DFT results

PBEsol + defect scattering theory gives a niobium-for-aluminum substitution (Nb_Al) in Al2Cu (#140) (remark: not checked against measurements) a residual resistivity in the dilute limit (averaged over directions) of 15.4 μΩ cm per at.%.
r2SCAN-D4/SMD//B3LYP-D4 with no outer waters predicts that the complexation equilibrium [Co(H2O)6]²⁺ + CO3²⁻ ⇌ [Co(CO3)(H2O)4] + 2 H2O in water (ligand, in any protonation state: carbonate) (remark: the same calculation in ωB97M-V/SMD missed its lab check; the method's mean absolute error on like measurements is 8.8 log units) has a log10 of the binding constant at 25 °C of 17.9.
scalar-relativistic CCSD(T) gives an isolated pair of neutral Na and Ar atoms (lowest electronic state found, relative to the separate atoms) (remark: not checked against measurements) an interaction energy (1.5 Å apart) of 10.33 eV, an interaction energy (1.6 Å apart) of 7.055 eV, an interaction energy (1.8 Å apart) of 3.280 eV, an interaction energy (2 Å apart) of 1.556 eV, an interaction energy (2.2 Å apart) of 0.775 eV and an interaction energy (2.4 Å apart) of 0.418 eV.
DFT-HSE06 gives monoclinic P21/c HfO2 doped with 9.38% Si on the cation sites (fully relaxed, single Hf29Si3O64 SQS) (remark: the monoclinic phase is strongly distorted) a mean static permittivity (at fixed strain) of 18.0, a lowest principal static permittivity (at fixed strain) of 14.8, a middle principal static permittivity (at fixed strain) of 17.8 and a highest principal static permittivity (at fixed strain) of 21.3.
DFT-PBEsol gives GaN in the flat-layer P6_3/mmc-type hexagonal structure (planarity imposed), 33.3% of cation sites occupied by Y (epitaxially strained to the (0001) plane of the wurtzite phase at +1% biaxial strain, single Ga32Y16N48 SQS) (remark: not checked against measurements) a lattice constant a of 3.431 Å and a lattice constant c of 5.025 Å.
DFT-r2SCAN predicts that interstitial silver (Ag_i) in α-quartz SiO2 (total magnetic moment 0 μB for q = +1 and 1 μB for q = 0) (remark: one charge is never the lowest (negative U); one vibration describes it poorly; such barriers missed their lab check, and real ones can be far lower) has a classical capture barrier from the configuration-coordinate curves (hole capture at charge 0) of 2.19 eV.
ωB97M-V//ωB97X-D3(BJ) predicts that Br atom loss from gaseous SiHFBr2 to form SiHFBr (remark: not checked against measurements) has a bond dissociation energy at 0 K of 4.04 eV.
ωB97M-V//ωB97X-D3(BJ) predicts that the gas-phase dissociation TaCl4(acac)⁻ → TaCl3(acac)⁻ + Cl (acac: acetylacetonato) (remark: not checked against measurements; spin-contaminated) has a dissociation energy at 0 K of 4.31 eV.
DFT-HSE06 gives substitutional Ge on the Sn site in freestanding 1T-SnSe2 monolayer (remark: such sites, shapes and spins missed their lab check) a net spin moment (charge +2) of 0.0 μB, a distance from the Ge atom to its nearest neighbour, Se (charge +2) of 2.35 Å, a Bader charge of the Ge atom (charge +2) of 1.07 e, a net spin moment (charge +1) of 1 μB, a distance from the Ge atom to its nearest neighbour, Se (charge +1) of 2.36 Å and a Bader charge of the Ge atom (charge +1) of 1.07 e.
r2SCAN with semicore states predicts that a Zn atom (bonded to 5 O at 1.99 to 2.44 Å) in a-InGaZnO (In:Ga:Zn = 2:2:1) (quenched, defect-free, sample ID 6) (remark: such values missed their lab check; a learned potential made the glass) has a quadrupole coupling C_Q of ⁶⁷Zn of -17.0 MHz.
harmonic transition-state theory on rev-vdW-DF2 gives the reaction CH3CH2CH3* → CH3CH2CH2* + H* on Si-terminated NiSi2(111) (remark: this method missed its lab check on barriers) a log10 of the forward rate constant in s⁻¹ (200 °C) of -3.2, a log10 of the forward rate constant in s⁻¹ (300 °C) of -0.6, a log10 of the forward rate constant in s⁻¹ (400 °C) of 1.3, a log10 of the backward rate constant in s⁻¹ (300 °C, per site at unit coverages) of -3.5 and a log10 of the reaction probability per collision from the gas (300 °C) of -13.5.
r2SCAN+rVV10//rev-vdW-DF2 predicts that the surface reaction CH3NH_ads → CH2NH_ads + H_ads on CoSi2(110), Co/Si termination (remark: the same calculation in rev-vdW-DF2 missed its lab check) has an activation barrier from the adsorbed reactant of 0.87 eV.
r2SCAN+rVV10 on rescaled rev-vdW-DF2 geometries predicts that outward H diffusion at PtSi(011) (Si-terminated) (axes b < a < c, 1.3 H atoms/nm², from its most stable site 2.37 to 4.73 Å deep to that up to 2.37 Å deep) (remark: not checked against measurements; a lower route may have been missed) has an overall barrier (without zero-point energy) of 0.29 eV.
r2SCAN-D4//ωB97X-D3(BJ) gives the product-complex minimum on the gas-phase potential energy surface for NH3 + Si(OCH3)(OSiH3)3 → Si(OH)(OSiH3)3 + CH3NH2 (singlet; second reactant: a molecular model of a methoxy group; surface modeled: silica) (remark: not checked against measurements) an enthalpy at 298 K relative to the separated reactants of -54.1 kJ/mol.
PBEsol ΔSCF on r2SCAN+rVV10 geometries predicts that a surface Ru atom (bonded to 9 Ru, and to N of the adsorbate; 0.2 Å above the adsorbate-free surface's top heavy atom; one of 3 alike) beside intact adsorbed ZrCp(NMe2)3 on bare Ru(0001) (coverage 0.99 per nm²) (remark: its lab check passed, but had no case like this) has a core-level Ru 3d5/2 binding energy (from the Fermi level, calibrated to one measured line) of 279.83 eV and a core-level Ru 3d5/2 binding-energy shift (relative to the substrate's own line) of -0.17 eV.
r2SCAN+rVV10 gives a zero-bias MIM junction of FE Hf0.5Zr0.5O2(001) (Pca2_1) with W(110) on both sides (8 cation planes thick, ordered alloy, bcc W strained to fit the film, single domain, polarization counted from cubic fluorite, with Si in place of all the outermost cations at its top interface, polarized away from the top interface, at the interface that the polarization points away from) (remark: not checked against measurements; an interface reacted; the film reconstructed here) an areal density of contacts from the film's O to the electrode's W of 20.2 per nm², a shortest length of contacts from the film's O to the electrode's W of 2.03 Å, a mean length of contacts from the film's O to the electrode's W of 2.16 Å, an areal density of contacts from the film's Si to the electrode's W of 7.6 per nm², a shortest length of contacts from the film's Si to the electrode's W of 2.52 Å and a mean length of contacts from the film's Si to the electrode's W of 2.84 Å.